DFT results

Formula  Space group  Method  Remark  Formation energy per atom [eV/atom]  experimental value
Al₃Ga₂NP₄  P1  HSE06  -  -0.68  -
Al₅P₂AsSb₂  Imm2  PBEsol  -  -0.33  -
Ba₄SrCaO₆  C2/m  PBEsol  -  -2.69  -
YRh₂Sn  I4/mmm  TM  doubtful: it includes the strain energy of another functional's geometry  -0.85  -
Ba2TiO4  P21/c  r2SCAN  doubtful: it includes the strain energy of another functional's geometry  -3.32  formation enthalpy -538 kcal/mol (298 K)
WRu2Pt  Cmcm  r2SCAN  -  -0.25  -
Mn₂Fe₄Pt₃Ni₃  P4mm  rMS-RPBEl  doubtful: it includes the strain energy of another functional's geometry  -0.21  -
Ta₃Cu₂AuZn₆  Cmmm  SevenNet-0 (machine-learned potential)  doubtful: it relaxed to a cell whose proportions differ from the given one's by over 8%  -0.13  -
Bi₂SbTe  R3̄m  optB86b-vdW  doubtful: it includes the strain energy of another functional's geometry  -0.04  -
ScAgCuIn  F-43m  r2SCAN+D3(BJ)  -  -0.34  -
Ba4Si2SeS7  P1  HSE06  -  -1.77  -
Sc2LiAgHf2Se8  Imm2  SG4  -  -1.30  -
Ge6S3Se2Te  Cm  HSE06  doubtful: it relaxed to a cell whose proportions differ from the given one's by over 8%  -0.15  -
CaSn₃Se₄  Pm3̄m  r2SCAN  -  -0.89  -
Ba3In2As4  C2/m  LDA  doubtful: it includes the strain energy of another functional's geometry  -0.90  -
In₄AlP₃Sb₂  Imm2  LDA  doubtful: it includes the strain energy of another functional's geometry  -0.16  -